Calculated properties

Compound	Space group	Case	Theory	Remark	Result
unsupported (101) nanosheet comprising 5 cationic layers of orthorhombic Pbcn-HfO₂	-	bare slab, Miller indices for a 4.9 × 5.7 × 5.2 Å cell	LDA on r2SCAN+rVV10 geometries	not checked against measurements	surface energy (mean of both faces) 1.86 J/m2; energy relative to the bulk monoclinic (P21/c) phase 1133.3 meV per cation; energy of the crystal that it was cut from relative to the bulk monoclinic (P21/c) phase 184.9 meV per cation; magnitude of the difference between its faces' vacuum levels 0.00 eV
CH₂C(C)CH/Mo(111)	-	-	rev-vdW-DF2	-	net Bader charge on the adsorbate -1.94 e; work function change on adsorption (one adsorbate per 1.2 nm²) -0.20 eV; highest harmonic wavenumber of the adsorbate 2989 cm-1
FeSi-type RuSi	P213	interstitial Co	HSE06	this charge state isn't settled	distance from the Co atom to its nearest neighbour, Si (charge -3) 2.07 Å
low-cristobalite SiO₂(101) with 4.9 F per nm²	-	etch step F2(g) → 2 F (near the surface, with no covalent bond to it), with none of the surface's bonds parted, where F isn't free, but shares its unpaired electron with O, 2.0 Å away (the first reaction of F2 near the Si-O back bond of (*O)SiF3; once the site has reacted with 2 HF), 1.63 nm² supercell	rev-vdW-DF2//r2SCAN+rVV10	not checked against measurements	adsorption energy before reaction (negative if bound) -0.10 eV
OH/H-terminated Si(100)-(2×1) (one of each per dimer, all OH on the same side of the dimer row)	-	S atom (bonded to 2 Si of the surface) of adsorbed atomic S, surface concentration Γ = 0.85 nm⁻²	PBEsol ΔSCF on r2SCAN+rVV10 geometries	not checked against measurements; a bond of the surface opens	core-level S 2p3/2 binding-energy shift (relative to S bonded to 2 H in gaseous H2S) -3.92 eV
amorphous InGaZnO4 of low density (5.24 g/cm³)	-	O atom (bonded to 1 In and 2 Ga; 2.91 Å from the defect) at interstitial H (charge -1; as H on metal; nearest metals Ga at 1.6 Å, Zn at 1.7 Å, In at 3.3 Å, Ga at 3.4 Å and In at 3.4 Å)	HSE06 on r2SCAN geometries	such values missed their lab check; a learned potential made the glass; usually not the lowest form at this charge	quadrupole coupling C_Q of ¹⁷O 4.91 MHz
gas-phase reaction CH3C(CH2)OH → CH3C(CH2)O + H	-	-	r2SCAN+rVV10//PBE0-D3(BJ)	-	reaction enthalpy at 298 K 331.0 kJ/mol
beta-silicon nitride	-	interstitial O neighboring interstitial O, charge -1, spin 1/2, about C1 symmetry, nucleus: N with 3 Si at 1.68 to 1.73 Å, 2.39 Å from the atom with the most spin	HSE06	-	isotropic ¹⁴N hyperfine coupling a 18.9 MHz; axial ¹⁴N hyperfine coupling b (A∥ = a + 2b) 3.73 MHz; quadrupole coupling eQVzz/h of ¹⁴N -1.84 MHz; field-gradient asymmetry η 0.70; net spin on the atom (in its Voronoi cell) 0.066 electrons; net s spin on the atom (in its PAW sphere) 0.007 electrons
polar orthorhombic (Pca21) Hf₀.₅Zr₀.₅O₂ with Ca on 3.12% of the cation sites and compensating vacancies on 1.56% of the O sites	-	(111) film, 0% biaxial strain, one Zr₁₆Hf₁₅CaO₆₃ SQS	r2SCAN+rVV10	not checked against measurements	lattice constant a 5.251 Å; lattice constant b 5.049 Å; lattice constant c 5.083 Å
gas-phase reaction SnCl4 + NH3 → SnCl3(NH2) + HCl	-	-	CCSD(T)//PBE0-D3(BJ)	not checked against measurements	reaction enthalpy at 298 K 62.8 kJ/mol
Cu substituting for one Al atom at a depth of 4.0 Å in Al-terminated Al₃Ta(110)	-	-	rev-vdW-DF2	-	height of Cu above the clean surface's top atoms -3.93 Å; displacement of Cu from the lattice site 0.04 Å; distance from Cu to the nearest Ta 2.71 Å; distance from Cu to the nearest Al 2.77 Å; Bader charge of Cu -0.71 e; largest displacement of a host atom 0.06 Å
SiH₂Cl* dissociation to SiHCl* + H* on the NiSi(111) surface exposing both Ni and Si	-	-	harmonic transition-state theory on optB88-vdW//rev-vdW-DF2	the same calculation in rev-vdW-DF2 missed its lab check on barriers	log10 of the forward rate constant in s⁻¹ (200 °C) 6.7; log10 of the forward rate constant in s⁻¹ (300 °C) 7.8; log10 of the forward rate constant in s⁻¹ (400 °C) 8.5; log10 of the backward rate constant in s⁻¹ (300 °C, per site at unit coverages) 4.2
gas-phase dissociative ionization e⁻ + ZrF4(OMe2) → ZrF3(OMe2) + F⁺ + 2 e⁻	-	-	r2SCAN-D4//ωB97X-D3(BJ)	not checked against measurements	thermochemical threshold energy at 0 K 24.28 eV
F⁻-assisted aqueous reaction Si(NH₂)₂(OH)-NHSiH₃ + H2O (Si–N cleavage, silicon nitride cluster model)	-	microsolvated by 3 extra waters, 1 mol/L etchant, associative route	ωB97M-V/C-PCM//B3LYP-D4	this method missed its lab check	Gibbs energy of the fourth intermediate relative to the separated reactants (adduct, 25 °C) 36.6 kJ/mol; Gibbs energy of the fifth transition state relative to the separated reactants (Si-N breaks, 25 °C) 49.0 kJ/mol; Gibbs energy of the product complex relative to the separated reactants (25 °C) -6.7 kJ/mol
ruthenium metal (Ru)	P6₃/mmc	freestanding 0.7-nm-thick (10-10)-oriented thin film, 6-atomic-layer film at 300 K, current flow parallel to [1-210], two Ru-terminated surfaces with a first interlayer distance of 0.78 Å as cleaved, 8.7 F adatoms per nm² in an ordered array on the upper one	RPBE on rescaled r2SCAN geometries	not checked against measurements; functionals differ widely on its moments	ballistic conductance per width 12.6 G₀/nm; ballistic conductance per cross-sectional area 1.37 ×10¹⁵ S/m²; ratio to the bulk's ballistic conductance per area 0.954; ratio to the bulk's conductivity (at the same constant relaxation time) 0.635; share of the ballistic conductance in the majority spin channel 50 %; ratio to the clean film's ballistic conductance (along the same crystal direction) 0.785
O-vacancy defect in a-In-Ga-Zn-O of metal composition In:Ga:Zn = 3:1:2 (atomic)	-	structure 5, 168 atoms per cell	r2SCAN + transition-state theory	a learned potential made the glass; not checked against measurements	activation energy of the defect's diffusivity (charge +2, 100 to 400 °C) 1.02 eV; log10 of the diffusivity's Arrhenius prefactor in cm²/s (charge +2, 100 to 400 °C) -1.5